r²SCAN-L predicts that potassium barium molybdenum telluride (KBaMo6Te6) (space group #174) has an alloy formation enthalpy from the P63/m parent compounds BaMo3Te3 and KMo3Te3 of -5.957 meV atom⁻¹.